DFT results

Task: estimate the DFT (PBEsol) result for Mg3Sn in P63/mmc.
Answer: N(E) within ~0.4 eV of EF 0.425 states/eV per atom

Task: estimate the DFT (PBE) result for the Ag_Al[0] defect in AlAg in R-3m (calculated in a cell of 32 atoms).
Answer: N(E) within ~0.4 eV of EF 0.321 states/eV per atom

Q: What does DFT (PBEsol) give for NiCr₃Sb₄ in P-3m1?
A: The N(E) within ~0.4 eV of EF is 0.690 states/eV per atom, the spin polarization near the Fermi level is -0.44 % and the largest local magnetic moment (spin contribution) is 2.724 μB.

Task: estimate the optB88-vdW result for NbW2S4Se2 in Cm.
Answer: N(E) within ~0.4 eV of EF 0.309 states/eV per atom

Task: estimate the DFT (PBEsol) result for a neutral Pd vacancy in PdNiSi4 in R-3m (24-atom cell).
Answer: N(E) within ~0.4 eV of EF 0.318 states/eV per atom

Task: estimate the DFT (PBEsol) result for the Na_Hf defect in Ti₂HfN₃ in P-3m1 (1/4 substitution).
Answer: N(E) within ~0.4 eV of EF 0.340 states/eV per atom

Task: estimate the DFT (PBE) result for an orthorhombic CrAs(010) slab (7.2 Å slab).
Answer: N(E) within ~0.4 eV of EF 0.662 states/eV per atom, spin polarization near the Fermi level 42.69 % and largest local magnetic moment (spin contribution) 2.781 μB

Q: What does DFT (PBE) give for the Ga_Ge defect (next to 1 Mo, 5 Si and 4 W) in MoW₂Ge₂Si₄ in Cm (1/6 substitution)?
A: The N(E) within ~0.4 eV of EF is 0.196 states/eV per atom.

Q: What does DFT (PBEsol) give for the v_Hf[0] defect (14-fold site) in MnHf₂ in Fd-3m (calculated in a cell of 24 atoms)?
A: The N(E) within ~0.4 eV of EF is 1.026 states/eV per atom, the spin polarization near the Fermi level is -11.10 %, the total spin magnetic moment of the cell is 4.371 μB and the largest local magnetic moment (spin contribution) is 1.519 μB.

Q: What does DFT (PBEsol) give for the B_N defect (site 3 of 3) in ZrTi₅N₆ in P-3m1 (x_B = 16.7%)?
A: The N(E) within ~0.4 eV of EF is 0.429 states/eV per atom.

Q: What does DFT (PBEsol) give for the Ni_Mn[0] defect in NiMnLi₂O₄ in I-4m2 (calculated in a cell of 32 atoms)?
A: The N(E) within ~0.4 eV of EF is 0.292 states/eV per atom, the spin polarization near the Fermi level is 8.59 % and the largest local magnetic moment (spin contribution) is 3.247 μB.

Task: estimate the DFT (PBEsol) result for Zn₂HfGe in P4/mmm.
Answer: N(E) within ~0.4 eV of EF 0.352 states/eV per atom

Q: What does DFT (PBEsol) give for Sn₃PdAu₂ in P-3m1?
A: The N(E) within ~0.4 eV of EF is 0.377 states/eV per atom.

Q: What does r2SCAN+D3(BJ) give for Cu2NF in P-4m2?
A: The N(E) within ~0.4 eV of EF is 0.343 states/eV per atom.

Q: What does DFT (PBEsol) give for BiGaMg₄ in R-3m?
A: The N(E) within ~0.4 eV of EF is 0.185 states/eV per atom.

Task: estimate the DFT (PBEsol) result for an atomically thin sheet of Ta₃Se₅S (remark: doubtful).
Answer: N(E) within ~0.4 eV of EF 0.469 states/eV per atom

Task: estimate the SCAN result for Zn substituting for Co in C15 TaCo2 in Fd-3m (1 in 16).
Answer: N(E) within ~0.4 eV of EF 0.968 states/eV per atom, spin polarization near the Fermi level 12.76 % and largest local magnetic moment (spin contribution) 1.357 μB

Q: What does DFT (PBEsol) give for CoFeMn in I4mm (remark: doubtful)?
A: The N(E) within ~0.4 eV of EF is 1.441 states/eV per atom, the spin polarization near the Fermi level is -13.73 % and the largest local magnetic moment (spin contribution) is 1.351 μB.

Task: estimate the PW91 result for the N_C[0] defect in Hf₂CN in R-3m (calculated in a cell of 28 atoms).
Answer: N(E) within ~0.4 eV of EF 0.234 states/eV per atom

Task: estimate the DFT (PBE) result for the Al_Si defect (next to 2 C) in Si₄CGe₃ in Amm2 (1/16 substitution).
Answer: N(E) within ~0.4 eV of EF 0.149 states/eV per atom

Task: estimate the DFT (PBEsol) result for C15 Zn₂Mg.
Answer: N(E) within ~0.4 eV of EF 0.271 states/eV per atom

Task: estimate the r2SCAN+D3(BJ) result for SnHfTe₂S₂ in P2/m.
Answer: N(E) within ~0.4 eV of EF 0.225 states/eV per atom and energy relative to the composition-weighted average of HfSnS₄ and HfSnTe₄ in their P2/m forms -13.15 meV per atom

Task: estimate the revPBE result for the v_Mo[0] defect in MoHfN₂ in P-6m2 (calculated in a cell of 36 atoms).
Answer: N(E) within ~0.4 eV of EF 0.463 states/eV per atom

Task: estimate the DFT-LDA result for ordered VTa₀.₅Nb₀.₅O₄ in Pmm2.
Answer: N(E) within ~0.4 eV of EF 0.389 states/eV per atom, spin polarization near the Fermi level 51.89 % and largest local magnetic moment (spin contribution) 1.480 μB